First-principles data

Compound	Theory	Remark	Result
Bi₂Te₃ (0001) on top of NdNbO₄ (221̄), lattice match 2	r2SCAN+rVV10	-	work of separation 0.392 J/m²; shortest distance across 2.90 Å; interface dipole -0.243 eV
NiAl (110) on top of Ga₇Te₁₀ (011̄2)	r2SCAN+rVV10	this method failed a lab check: work of separation	work of separation 1.31 J/m²
zinc-blende BN (110) on top of Tm₂O₂S (0001)	r2SCAN+rVV10	-	work of separation 0.998 J/m²; shortest distance across 1.48 Å; interface dipole 1.38 eV
PdCoO₂ (0001) on top of Sc₅Si₃ (101̄0)	r2SCAN+rVV10	-	work of separation 5.51 J/m²; shortest distance across 1.96 Å; contact potential 4.74 eV
KBr (001)–TiAl (101) interface	r2SCAN+rVV10	this method failed a lab check: a work of adhesion's change between two substrates	work of separation 0.480 J/m²; work of adhesion (at most twice the metal's surface energy) 0.482 J/m²; contact angle 140 degrees
Ni₃Sn₄ (001) on top of ZrIr₃ (100)	r2SCAN+rVV10	-	work of separation 4.50 J/m²; shortest distance across 2.62 Å; contact potential -0.693 eV
Pnnm CuSe2(101) on P63/mmc Tb(0001)	r2SCAN+rVV10	-	work of separation 3.99 J/m²; shortest distance across 2.66 Å; contact potential 1.84 eV
Nb₄N₅ (100) on top of Tl (101̄1)	r2SCAN+rVV10	-	work of separation 1.14 J/m²; shortest distance across 2.72 Å; contact potential -0.333 eV
SrF₂ (111) on top of GaAs (111)A, lattice match 3	r2SCAN+rVV10	-	work of separation 0.624 J/m²; shortest distance across 2.18 Å; interface dipole -1.18 eV
Ni₂Si (101) on top of SrMg₂As₂ (0001)	r2SCAN+rVV10	this method failed a lab check: work of separation	work of separation 1.61 J/m²
Bi₂Se₃ (0001) on top of KLaS₂ (0001)	r2SCAN+rVV10	-	work of separation 0.295 J/m²; shortest distance across 3.45 Å; interface dipole 2.33 eV
InNbO₄ (010) on top of BeS (110)	r2SCAN+rVV10	-	work of separation 0.858 J/m²; shortest distance across 1.60 Å; interface dipole -1.78 eV